First-principles data

## (010)-oriented orthorhombic Cu3AsS4 surface [Pmn21, #31], Cu2S2-terminated, with CuAsS2 beneath, from the bulk band edges
r2SCAN results
valence band maximum below the vacuum level: 5.01 eV

## monoclinic CoNbO4 [C2/m, #12]
r2SCAN+U results
dNN(Nb–O): 1.78 angstrom
dNN(Co–O): 1.86 angstrom

## orthorhombic SrCaZnP2 [Cmc21, #36], lanthanum substitutional on calcium (La(Ca)), in the growth that favours it most
r2SCAN with HSE06 band edges results
formation energy with the Fermi level at midgap: 0.20 eV

## tetragonal BiCuOTe [P4/nmm, #129], neutral missing oxygen atom (v(O)), O-rich
r2SCAN results
defect formation enthalpy ΔHf: 3.34 eV

## Fe2CoGe [F-43m], (111) surface, ending in Fe over Ge and, on the other side, ending in Fe over Co
r2SCAN results
averaged surface energy E_surf: 2.13 J m⁻²
mean tensile surface stress τ (in-plane average): 0.8 N/m

## K-phase YSiO2N [C2/c, #15], missing oxygen atom (v(O)), site 8f at 0.14 0.15 0.2
r2SCAN with HSE06 band edges results
remark: further charges may be stable; By its imaginary polar vibration the perfect crystal would distort at 0 K, and these numbers are for the undistorted form
(1+/2+) defect level above the top of the valence band: 2.52 eV
(1+/2+) defect level below the bottom of the conduction band: 3.25 eV
(0/1+) defect level above the top of the valence band: 2.81 eV
(0/1+) defect level below the bottom of the conduction band: 2.96 eV

## monoclinic SrSeO4 [P21/c, #14], lithium substitutional on strontium (Li(Sr))
HSE06 results
(1-/1+) defect level above the top of the valence band: 1.15 eV
(1-/1+) defect level below the bottom of the conduction band: 4.81 eV

## Li2Mg2(SO4)3 [Pbcn], F on O's site, site 8d at 0.06 0.45 0.64
r2SCAN with HSE06 band edges results
emission FWHM at 300 K for electron capture in charge state 0: 1.04 eV